DFT results

| Compound | Case | Method | Net spin on all the C atoms [electrons] | Net spin on all the Mo atoms [electrons] | Net spin on all the Si atoms [electrons] |
|---|---|---|---|---|---|
| 3C-CSi | Si-site Mo, 3C polytype, +1 charge state, spin 1/2, roughly D2d symmetry | HSE | 0.08 | 0.79 | 0.13 |